zinc-blende Si0.5Ge0.5 (F-43m), fluorine interstitial (F_{i}), an ordered alloy, charge 0, spin 1/2, about Cs symmetry, nucleus: Ge with 4 Si at 2.38 to 2.41 Å, 3.27 Å from the atom with the most spin, mean of 2 alike by r2SCAN on HSE06 geometries (remark: this charge is never the stable one; the isotropic part lacks core polarization) => a_iso(⁷³Ge) -15.4 MHz, b(⁷³Ge) (hyperfine tensor with A∥ = a + 2b) 0.36 MHz